First-principles data

- bare Cu(111) versus methylated amorphous SiO2 (a model of SiOCH), with 2.8 Si-CH3 and 1.4 OH per nm², initial uptake of tricarbonyl(2,3-dimethylbutadiene)ruthenium after the inhibitor butanethiol (100 Pa; a layer with a one-molecule gap in each cell wherever it stays), p_precursor = 10 Pa: transition-state theory on rev-vdW-DF2//r2SCAN+rVV10 (no better than guessing on published processes) (remark: this method missed its lab check on sticking probabilities; first steps on ideal surfaces, not a film's selectivity; one patch of a glass that a learned potential made; the slab may have a lower form; this approach missed its lab check on selectivity; uptake on Cu(111) is rough; uptake on SiOCH may be too low) log10 of the uptake rate on Cu(111) over that on SiOCH (150 °C) -23.5